Calculated properties

When DyBiSe3 in R3m is calculated with rev-vdW-DF2, the mean atomic volume is 28.4 Å³ per atom.
We ran r2SCAN+U, scaled to measurement on CaZn2F6 in Pbcn (ion: Mn2+, site: Ca) and found that its r²SCAN+U emission energy Eem of Mn²⁺ is 2.242 eV.
We ran G0W0@r2SCAN, before the exciton on CaZrN2 in R-3m and found that its theoretical Eg (G0W0, no excitonic correction) is 1.49 eV.
We ran r2SCAN, without spin-orbit coupling, averaged at 300 K on thortveitite-type Sc2Ge2O7 in C2/m and found that its avg. mh* is 6.56 m₀.
We ran r2SCAN+rVV10 on ScMo2O6 in P21/c and found that its formation enthalpy is -2.62 eV/atom.
When MgHgTe2 in R3m is calculated with HSE06, the theoretical minimum direct band gap is 0.98 eV and the theoretical band gap with SOC is 0.69 eV.
We ran r2SCAN on a S interstitial in Zr3Cu3O in Fd-3m (remark: with a doubt in its output) and found that its S binding energy (one added atom) is 1.37 eV.
We ran r2SCAN on Sc2SnC MAX phase(10-10) and found that its vacuum work function is 3.30 eV.